At the transition-state theory on ωB97M-V//r²SCAN+rVV10 level, the reaction HfCl4 → HfCl3* + Cl* at a full inhibitor layer of aniline (bound by aniline → aniline*; 3.3 per nm²), less one molecule per cell, on amorphous HfO2 with 6.7 F per nm² (1.19 nm² cell, gas at 10 Pa) (remark: not checked against measurements; a lower path may exist; from a constrained structure, not a true saddle; one patch of a glass that a learned potential made; the rate leaves out the wait in a deeper state, so may be far too fast; the slab has a lower form; the top may be a constrained point on the way into the layer; the top of the way in, as none of the reaction's own was located; with estimated vibrations) shows a lg(k/s⁻¹) for the reaction starting from the adsorbed state, 250 °C of 6.4.
At the transition-state theory on rev-vdW-DF2//r²SCAN+rVV10 level, the reaction [C6H6N]* + Mo(MeCp)(CO)2(NO) → [C6H6N]Mo(MeCp)(CO)(NO)* + CO (Mo(MeCp)(CO)2(NO) = dicarbonyl(methylcyclopentadienyl)(nitrosyl)molybdenum) at a full inhibitor layer of aniline (bound by aniline → C6H6N* + ½ H2; 4.5 per nm²) on bare TiN(100) (1.78 nm² cell, gas at 10 Pa) (remark: not checked against measurements; from a constrained structure, not a true saddle; its electronic state is in doubt; with estimated vibrations) shows a lg(k/s⁻¹) for the reaction starting from the adsorbed state, 250 °C of -32.3.
At the transition-state theory on rev-vdW-DF2//r²SCAN+rVV10 level, the reaction Si2H6 → SiH2(SiH3)* + H* (with one of the surface's OH pulled off it and onto the Si, so that the unit has no bond to the surface) on amorphous Al₂O₃ film surface with an areal OH density of 7.2/nm² (1.11 nm² supercell, gas pressure 10 Pa) (remark: this method missed its lab check on sticking probabilities; a lower path may exist; includes a surface proton's move; one patch of a glass that a learned potential made; the saddle may be that of another motion; the slab has a lower form; with estimated vibrations) shows a lg(k/s⁻¹) for the reaction starting from the adsorbed state, 250 °C of -1.1.
At the transition-state theory on rev-vdW-DF2//r²SCAN+rVV10 level, the reaction Si2Cl6 → Si2Cl5* + Cl* at a full inhibitor layer of aniline (bound by aniline → C6H6N* + ½ H2; 5.4 per nm²), less one molecule per cell, on pristine Cu(111) (1.48 nm² supercell, gas pressure 10 Pa) (remark: not checked against measurements; an unconfirmed saddle; the inhibitors move aside, over an unknown barrier; with estimated vibrations) shows a lg(k/s⁻¹) for the reaction starting from the adsorbed state, 400 °C of -4.6.
According to transition-state theory on optB88-vdW//r²SCAN+rVV10, the reaction C6H11* + H2O → C6H12O + H* at a full inhibitor layer of 3-hexyne (bound by hexyne + H* → C6H11*; 2.7 per nm²) on W native oxide, modeled as a-WO₃ with 4.1 OH/nm² (1.46 nm² supercell, gas pressure 10 Pa) (remark: r2SCAN+rVV10 missed its lab check on layers' densities and losses; an approximate top, which may be no true saddle; one patch of a glass that a learned potential made; with estimated vibrations) has a lg(k/s⁻¹) for the reaction starting from the adsorbed state, 250 °C of -7.2.
According to transition-state theory on optB88-vdW//r²SCAN+rVV10, the reaction O-[C3H9Si]* + MoO2Cl2 → O-MoOCl2(O[C3H9Si])* at a full inhibitor layer of (dimethylamino)trimethylsilane (bound by SiMe3(NMe2) + H* → SiC3H9* + C2H7N; 2.8 per nm²), less one molecule per cell, on wurtzite-phase ZnO(0001) hydroxylated to a coverage of 5.6 bridge-bonded OH per nm² (1.44 nm² supercell, gas pressure 10 Pa) (remark: not checked against measurements; an unconfirmed saddle; other bonds change too; the polar slab has an unscreened field; with estimated vibrations) has a lg(k/s⁻¹) for the reaction starting from the adsorbed state, 400 °C of -3.9.
At the transition-state theory on rev-vdW-DF2//r²SCAN+rVV10 level, the reaction Al(iBu)3 → Al(iBu)2* + iBu* (Al(iBu)3 = triisobutylaluminium) at a full inhibitor layer of butanethiol (bound by BuSH → C4H9S* + ½ H2; 5.7 per nm²), less one molecule per cell, on bare Ru(0001) (1.57 nm² cell, gas at 10 Pa) (remark: not checked against measurements; from a constrained structure, not a true saddle; with estimated vibrations) shows a lg(k/s⁻¹) for the reaction starting from the adsorbed state, 250 °C of -28.4.
At the transition-state theory on rev-vdW-DF2//r²SCAN+rVV10 level, the reaction Mo(NtBu)2(NMe2)* + H2 → MoH(NtBu)(NHtBu)(NMe2)* (with further changes of bonds) on amorphous TiO2 with 4.1 OH per nm², carrying the product of O-H* + Mo(NtBu)2(NMe2)2 → O-Mo(NtBu)2(NMe2)* + HNMe2 (1.46 nm² cell, gas at 10 Pa) (remark: not checked against measurements; one patch of a glass that a learned potential made; other bonds change too; the precursor's own reaction is doubtful; with estimated vibrations) shows a lg(k/s⁻¹) for the reaction starting from the adsorbed state, 250 °C of 5.5.
At the transition-state theory on r²SCAN+rVV10 level, the reaction Ru(EtCp)2 → Ru(EtCp)* + EtCp* (Ru(EtCp)2 = bis(ethylcyclopentadienyl)ruthenium) at a full inhibitor layer of bis(dimethylamino)dimethylsilane (bound by SiMe2(NMe2)2 → SiC6H17N2* + ½ H2; 0.7 per nm²) on pristine Co(0001) (1.47 nm² supercell, gas pressure 10 Pa) (remark: not checked against measurements; from a constrained structure, not a true saddle; the inhibitors move aside, over an unknown barrier; with estimated vibrations) shows a lg(k/s⁻¹) for the reaction starting from the adsorbed state, 250 °C of 9.5.
At the transition-state theory on rev-vdW-DF2//r²SCAN+rVV10 level, the reaction CoCp(CO)2 → Co(C5H5)(CO)* + CO (CoCp(CO)2 = dicarbonyl(cyclopentadienyl)cobalt) at a full inhibitor layer of acetic acid (bound by AcOH + OH* → C2H3O2* + H2O; 3.4 per nm²) on amorphous SiO₂ film surface with an areal OH density of 4.1/nm² (1.45 nm² supercell, gas pressure 10 Pa) (remark: not checked against measurements; from a constrained structure, not a true saddle; one patch of a glass that a learned potential made; the slab has a lower form; with estimated vibrations) shows a lg(k/s⁻¹) for the reaction starting from the adsorbed state, 250 °C of -10.0.
At the transition-state theory on rev-vdW-DF2//r²SCAN+rVV10 level, the reaction Mo(C6H6)2 → C12H11Mo* + H* (by C-H scission) at a full inhibitor layer of butanethiol (bound by BuSH → C4H9S* + ½ H2; 6.1 per nm²), less one molecule per cell, on pristine W(110) (1.48 nm² supercell, gas pressure 10 Pa) (remark: not checked against measurements; from a constrained structure, not a true saddle; the inhibitors move aside, over an unknown barrier; the reference layer relaxed to a lower form; the top may be a constrained point on the way into the layer; with estimated vibrations) shows a lg(k/s⁻¹) for the reaction starting from the adsorbed state, 250 °C of -3.6 and a log kb (base 10, backward reaction, s⁻¹) at 250 °C of 8.4.
At the transition-state theory on rev-vdW-DF2//r²SCAN+rVV10 level, the reaction Ru(EtCp)2 → C14H17Ru* + H* (by C-H scission; Ru(EtCp)2 = bis(ethylcyclopentadienyl)ruthenium) at a full inhibitor layer of bis(dimethylamino)dimethylsilane (bound by SiMe2(NMe2)2 + H* → SiC4H12N* + C2H7N; 1.9 per nm²), less one molecule per cell, on amorphous-like RuO₂ layer on Ru(0001) with 3.8 surface OH per nm² (modelling Ru's native oxide) (1.57 nm² supercell, gas pressure 10 Pa) (remark: not checked against measurements; an unconfirmed saddle; its electronic state is in doubt; one patch of a glass that a learned potential made; with estimated vibrations) shows a lg(k/s⁻¹) for the reaction starting from the adsorbed state, 250 °C of 2.0.
At the transition-state theory on rev-vdW-DF2//r²SCAN+rVV10 level, the reaction [C4H9S]* + AlCl3 → Cl* + [C4H9S]AlCl2* at a full inhibitor layer of butanethiol (bound by BuSH → C4H9S* + ½ H2; 5.9 per nm²), less one molecule per cell, on pristine Mo(110) (1.54 nm² supercell, gas pressure 10 Pa) (remark: not checked against measurements; from a constrained structure, not a true saddle; the rate leaves out the wait in a deeper state, so may be far too fast; the top may be a constrained point on the way into the layer; with estimated vibrations) shows a lg(k/s⁻¹) for the reaction starting from the adsorbed state, 250 °C of 6.8.
At the transition-state theory on rev-vdW-DF2//r²SCAN+rVV10 level, the reaction O-H* + RuCp2 → O-Ru(C5H5)* + CpH (RuCp2 = bis(cyclopentadienyl)ruthenium) on a-MoO₃ surface (4.1 OH nm⁻²) representing the native oxide of molybdenum (1.46 nm² supercell, gas pressure 10 Pa) (remark: this method missed its lab check on sticking probabilities; a structure isn't fully relaxed; an electron probably moves on adsorption; an upper limit; from a constrained structure, not a true saddle; its electronic state is in doubt; one patch of a glass that a learned potential made; the adsorbed molecule is an ion; with estimated vibrations) shows a lg(k/s⁻¹) for the reaction starting from the adsorbed state, 250 °C of -7.4.
At the transition-state theory on rev-vdW-DF2//r²SCAN+rVV10 level, the reaction NH2* + OctPO3H2 → C8H18O3P* + NH3 (OctPO3H2 = octylphosphonic acid) on amorphous Si₃N₄ with 4.3 NH₂ and 4.3 NH per 100 Å² of surface (2.33 nm² supercell, gas pressure 10 Pa) (remark: this method missed its lab check on sticking probabilities; its edge-sharing tetrahedra may be unusually reactive; one patch of a glass that a learned potential made; the slab has a lower form) shows a lg(k/s⁻¹) for the reaction starting from the adsorbed state, 250 °C of 5.0 and a base-10 logarithm of the reactive sticking coefficient, 250 °C of -0.6.
At the transition-state theory on ωB97M-V//r²SCAN+rVV10 level, the reaction Ru(cymene)(chd·H)* + H2 → Ru(chd·H)(H2)* + cymene (with the co-reactant's H-H bond parted) on amorphous Ta₂O₅ surface with 4.7 OH per nm², after Ru(cymene)(chd) adsorption via H transfer from O-H* to chd, giving O-Ru(cymene)(chd·H)* (1.27 nm² supercell, gas pressure 10 Pa) (remark: not checked against measurements; a lower path may exist; an approximate top, which may be no true saddle; an unconfirmed saddle; one patch of a glass that a learned potential made; the slab has a lower form; with estimated vibrations) shows a lg(k/s⁻¹) for the reaction starting from the adsorbed state, 250 °C of -1.3.
At the transition-state theory on optB88-vdW//r²SCAN+rVV10 level, the reaction Ru(cymene)(chd·H)* + H2 → Ru(chd·H)(H2)* + cymene (with further changes of bonds) on Si(100)-(2×1), with one H on each dimer atom, carrying the product of Si-H* + Ru(cymene)(chd) → Si-Ru(cymene)(chd·H)* (1.18 nm² supercell, gas pressure 10 Pa) (remark: not checked against measurements; a lower path may exist; the precursor's own reaction is doubtful; with estimated vibrations) shows a lg(k/s⁻¹) for the reaction starting from the adsorbed state, 250 °C of 0.6.
According to transition-state theory on HSE06-D3(BJ)//r²SCAN+rVV10, the reaction O-[C3H9Si]* + Hf(NMe2)4 → O-Hf(NMe2)3* + [C3H9Si]NMe2 (Hf(NMe2)4 = tetrakis(dimethylamido)hafnium) at a full inhibitor layer of (dimethylamino)trimethylsilane (bound by SiMe3(NMe2) + H* → SiC3H9* + C2H7N; 2.5 per nm²), less one molecule per cell, on amorphous Si₂N₂O substrate exposing 1.7 NH₂, 3.4 OH and 3.4 NH sites per square nanometer (1.18 nm² supercell, gas pressure 10 Pa) (remark: not checked against measurements; from a constrained structure, not a true saddle; its edge-sharing tetrahedra may be unusually reactive; one patch of a glass that a learned potential made; the slab has a lower form; with estimated vibrations) has a lg(k/s⁻¹) for the reaction starting from the adsorbed state, 250 °C of -16.7.